Calculated properties

ωB97X-D3(BJ) run on the gas-phase protolysis TiCpCl3 + N2H4 → Ti(NH2NH)CpCl2 + HCl finished: r_Ti–N (new bond in product 1) = 1.85 Å, Ti–N Mayer bond order in the first product (new bond) = 1.51, net atomic charge of Ti in the first product by Hirshfeld partitioning = 0.35 e, new H–Cl bond length in the second product = 1.28 Å, H-Cl Mayer BO (bond formed, product 2) = 0.99
B3LYP-D4/C-PCM run on aqueous-phase intermediate of the oxidation of Si(SiH3)(OH)2-SiH3, a silicon cluster model, at its Si-Si bond by the HO2⁻ anion, 1 further explicit water, etchant at 1 mol/L, multistep oxidation; at this point: adduct finished: r(Si–Si_leaving) = 2.369 Å
BEEF-vdW on rev-vdW-DF2 geometries run on clean Mo(110) single-crystal surface, ordered monolayer of C6H6O (R-OH → RO* + ½ H2, R = phenyl), 3.58 molecules per nm², 1 per cell (remark: this kind of calculation missed its lab check; such changes were mostly too negative; a ring has leant over, and binds through its carbons) finished: Φ_coated − Φ_uncoated = -1.04 eV
r2SCAN+rVV10 run on bare amorphous Al2O3 substrate, W atom (bonded to 6 F, and to O of the surface) of intact adsorbed WF6, coverage 0.90 per nm² (remark: one small patch, and a learned potential made the glass; partly dissociated, with a bond stretched by over 18%; at best metastable, as a reacted form is lower) finished: shortest W–F bond length = 1.83 Å, maximum W–F bond length = 2.19 Å, adsorbate–surface W–O bond length = 1.92 Å, vertical offset Δz from the highest non-H atom of the pre-adsorption surface = 1.9 Å
HSE06 run on zinc-blende GaAs (#216), Ti interstitial defect, charge +1, spin 3/2, about Td symmetry, nucleus: Ga with 4 As at 2.45 to 2.46 Å, 8.39 Å from the atom with the most spin, mean of 24 alike (remark: the isotropic part lacks core polarization) finished: smallest-magnitude principal value of the ⁶⁹Ga hyperfine tensor = 1.47 MHz, ⁶⁹Ga A-tensor eigenvalue of intermediate magnitude = 1.50 MHz, gallium-69 hyperfine parameter along the principal axis of strongest coupling = 1.78 MHz
HSE06 on r2SCAN+rVV10 geometries run on perovskite-phase LaLuO3, (110) film at 0% biaxial strain, space group P-1 (remark: not checked against measurements; 4f levels left out) finished: calculated Eg = 6.55 eV
rev-vdW-DF2 run on bare (10-10) surface of AlN, ordered monolayer of the thiol C2H6S (R-SH → RS* + H*, R = ethyl, H* on a surface anion), 2.59 molecules per nm², 2 per cell (remark: not checked against measurements) finished: reaction energy per molecule relative to the uncoated surface and gas-phase molecules (negative = favorable) = -3.12 eV, area-normalized reaction energy with respect to the uncoated substrate and the vapor (negative values favorable) = -8.1 eV/nm²
r2SCAN on HSE06 geometries run on monoclinic HfO2 (P21/c), Pd on Hf's site, charge +1, spin 1/2, about C1 symmetry, nucleus: Hf with 7 O at 2.04 to 2.32 Å, 2.32 Å from the atom with the most spin finished: local spin population from Voronoi analysis = -0.010 electrons
TASK run on As vacancy in the interfacial region of pseudomorphic Al0.25Ga0.75As on GaAs(001), 9.2 Å into the GaAs from interface 1, at a site bonded to 4 Ga (remark: one site in one model; the same calculation in HSE06 missed its lab check) finished: defect transition level (+1/-1) above EV of GaAs = 0.63 eV
LAK on r2SCAN geometries run on amorphous In-Ga oxide (In:Ga = 3:1), H atom (neighbours Ga at 1.81 Å (which has 4 O), In at 1.96 Å (5 O), In at 2.23 Å (5 O); nearest O at 2.44 and 2.49 Å) at an O vacancy holding one H (charge +1; as H on metal; the missing O was bonded to 3 In and 1 Ga; nearest metals Ga at 2.0 Å, In at 2.1 Å, In at 2.2 Å, In at 2.4 Å and In at 3.6 Å) (remark: such values missed their lab check, which had only other elements; a learned potential made the glass) finished: C_Q (e²qQ/h) of ²H = -0.029 MHz, quadrupole asymmetry parameter η = 0.88
optB88-vdW on rev-vdW-DF2 geometries run on clean Ag(111) single-crystal surface, ordered monolayer of the alkyne C14H26 (R-C≡CH → RCC* + ½ H2, R = dodecyl) (remark: not checked against measurements; a small difference, which magnifies errors) finished: ΔE_rxn per additional molecule for a coverage change from 3.97 to 4.63 nm⁻² (exothermic if negative) = -1.8 eV, ΔE_rxn per additional molecule for a coverage change from 4.63 to 5.56 nm⁻² (exothermic if negative) = -1.3 eV
harmonic transition-state theory on r2SCAN+rVV10//rev-vdW-DF2 run on the reaction AlH(CH3)2* → AlH(CH3)* + CH3* on Al-terminated γ-TiAl(110) precovered with 3.7 CH3CH(CH3)O per nm², 1.37 nm² cell (remark: the same calculation in rev-vdW-DF2 missed its lab check on clean surfaces' barriers; the layer rearranges into a higher form than its reference, and a lower one may exist; the search may have missed a lower arrangement of the layer; the barrier may be far too high, as the top wasn't joined to the reactant; any barrier to entering the layer is left out; no saddle, as the path falls straight to the products; the slab's lower magnetic state isn't used; further bonds break past the saddle) finished: log10 of the probability of reaction per impinging gas molecule at 300 °C, provided the layer does not block it = -0.1
HSE06 run on Si(001)–HfO2 interface, added O atom (bonded to 1 H at 0.99 Å and 1 Si at 1.64 Å with an angle of 115°; 0.8 Å into the amorphous HfO2 from the interface) at a Si dangling bond (backed by three Si) with added OH (charge 0; 0.5 Å into the amorphous HfO2 from the interface) in a stack (remark: one small model of the interface) finished: IAO atomic charge of oxygen in the electronic ground state = -0.85 e
optB88-vdW//rev-vdW-DF2 run on surface reaction SiH2I2* → SiHI2* + H* on silicon-terminated tetragonal WSi2(112) precovered with 9.6 CO/nm², 1.24 nm² cell (remark: the same calculation in rev-vdW-DF2 missed its lab check on clean surfaces' barriers; the surface itself rearranges; the layer rearranges into a lower form than its reference; an adsorbed state may be short-lived; the layer has a lower arrangement that the search missed; counts from the reactant's rearranged layer; the search may have missed a lower arrangement of the layer; may include a further rebuilding of the surface; the layer is metastable; only an estimate, as no saddle converged; the top lies below the separated reactants or products) finished: reaction barrier measured from the adsorbed reactant = 1.42 eV
RPBE//rev-vdW-DF2 run on the reaction Ni(CH2CHCH2)(Cp)* → Ni(CH2CHCH2)* + (Cp)* on Al/Ni-terminated NiAl(110) precovered with 12.8 Al per nm², 0.94 nm² cell (remark: the barrier may be far too high, as the path may not begin at the reactant's lowest pose; the saddle has no imaginary mode on a rigid slab; DFT didn't follow the whole path) finished: ETS relative to the gas-phase reactant = 0.29 eV
LAK with a full core hole on r2SCAN geometries run on amorphous GaZnO_x (Ga/Zn = 1/2), O atom (neighbours Ga at 1.84 Å (which has 5 O), Ga at 1.93 Å (6 O), Zn at 2.05 Å (4 O), Zn at 2.11 Å (4 O)), defect-free, quenched sample 5, 1 eV broadening, energy scale calibrated to ZnO's measured peak (remark: not checked against measurements; a learned potential made the glass) finished: O K-edge absorption cross section at the 1st of 4 peaks = 1.29 Mb, O K-edge absorption cross section at the 2nd of 4 peaks = 0.58 Mb, O K-edge NEXAFS cross section at the 3rd of 4 maxima = 0.62 Mb, σ_peak (O K-edge, peak 4 of 4) = 0.53 Mb